{"formula": "gaseous Ge(nPr)4", "xc": "PBE0-D3(BJ)", "dipole moment [D]": 0.00, "HOMO energy, E_HOMO [eV]": -7.38, "theoretical energy difference between the LUMO and the HOMO [eV]": 7.12, "zero-point vibrational correction [kJ/mol]": 986.2, "S°_298 [J/(mol K)]": 591, "harmonic IR peak position of the most intense band [cm-1]": 3113}
{"formula": "gaseous Se(OEt)", "case": "name: ethoxoselenium", "xc": "ωB97M-V without VV10//ωB97X-D3(BJ)", "dipole moment [D]": 1.74}
{"formula": "gaseous Si(SiH3)", "case": "name: (silyl)silicon", "xc": "ωB97M-V without VV10//ωB97X-D3(BJ)", "dipole moment [D]": 0.40}
{"formula": "gaseous Ti(NMe2)(OMe)3", "xc": "PBE0-D3(BJ)", "dipole moment [D]": 0.68, "HOMO energy, E_HOMO [eV]": -6.20, "theoretical energy difference between the LUMO and the HOMO [eV]": 5.64, "zero-point vibrational correction [kJ/mol]": 541.6, "S°_298 [J/(mol K)]": 552, "harmonic IR peak position of the most intense band [cm-1]": 1194}
{"formula": "gaseous TaO(NH2)2", "case": "name: diamidooxotantalum", "xc": "ωB97M-V without VV10//ωB97X-D3(BJ)", "dipole moment [D]": 4.32}
{"formula": "nickel–yttrium neutral-atom pair in isolation", "case": "lowest state found, positive when the dipole vector (− to +) points toward Y", "xc": "scalar-relativistic r2SCAN", "net electric dipole at a pair distance of 0.6 Å [D]": 0.56, "net electric dipole at a pair distance of 0.7 Å [D]": 2.77, "net electric dipole at a pair distance of 0.8 Å [D]": 3.56, "net electric dipole at a pair distance of 0.9 Å [D]": 4.16, "net electric dipole at a pair distance of 1 Å [D]": 4.42, "net electric dipole at a pair distance of 1.1 Å [D]": 4.39}
{"formula": "arsenic–rhodium neutral-atom pair in isolation", "case": "lowest state found, positive when the dipole vector (− to +) points toward Rh", "xc": "scalar-relativistic r2SCAN", "net electric dipole at a pair distance of 0.7 Å [D]": -2.54, "net electric dipole at a pair distance of 0.8 Å [D]": -2.44, "net electric dipole at a pair distance of 0.9 Å [D]": -1.80, "net electric dipole at a pair distance of 1 Å [D]": -0.25, "net electric dipole at a pair distance of 1.1 Å [D]": -1.98, "net electric dipole at a pair distance of 1.2 Å [D]": -1.36}
{"formula": "gaseous Zr(MeCp)(NEt2)3", "xc": "PBE0-D3(BJ)", "dipole moment [D]": 0.62, "HOMO energy, E_HOMO [eV]": -5.44, "theoretical energy difference between the LUMO and the HOMO [eV]": 5.20, "zero-point vibrational correction [kJ/mol]": 1385.8, "S°_298 [J/(mol K)]": 769, "harmonic IR peak position of the most intense band [cm-1]": 3119}
{"formula": "gaseous SnCp2", "xc": "PBE0-D3(BJ)", "dipole moment [D]": 0.32, "HOMO energy, E_HOMO [eV]": -6.20, "theoretical energy difference between the LUMO and the HOMO [eV]": 5.34, "zero-point vibrational correction [kJ/mol]": 435.4, "S°_298 [J/(mol K)]": 418, "harmonic IR peak position of the most intense band [cm-1]": 797}
{"formula": "gaseous Ge(OH)3", "case": "name: trihydroxogermanium", "xc": "ωB97M-V without VV10//ωB97X-D3(BJ)", "dipole moment [D]": 1.35}
{"formula": "gaseous RuH2(CH2CHCH2)2", "xc": "ωB97X-D3(BJ)", "dipole moment [D]": 0.79}
{"formula": "boron–phosphorus neutral-atom pair in isolation", "case": "lowest state found, positive when the dipole vector (− to +) points toward P", "xc": "scalar-relativistic r2SCAN", "net electric dipole at a pair distance of 1.3 Å [D]": -1.04, "net electric dipole at a pair distance of 1.4 Å [D]": -1.04, "net electric dipole at a pair distance of 1.5 Å [D]": 0.02}
{"formula": "gaseous MoO2(SiH3)Br", "xc": "ωB97X-D3(BJ)", "remark": "a species has a lower, rearranged form", "dipole moment [D]": 1.87}
{"formula": "gaseous Hguan", "case": "name: N,N'-diisopropyl-N'',N''-dimethylguanidine", "xc": "ωB97M-V without VV10//ωB97X-D3(BJ)", "dipole moment [D]": 2.21, "mean static electronic polarizability volume α′ [Å^3]": 21.0}
{"formula": "gaseous MoSCl4", "case": "name: tetrachlorosulfidomolybdenum", "xc": "ωB97M-V without VV10//ωB97X-D3(BJ)", "dipole moment [D]": 2.01}
{"formula": "gaseous V(CF3)Cl3", "case": "name: trichloro(trifluoromethyl)vanadium", "xc": "ωB97M-V without VV10//ωB97X-D3(BJ)", "dipole moment [D]": 1.48}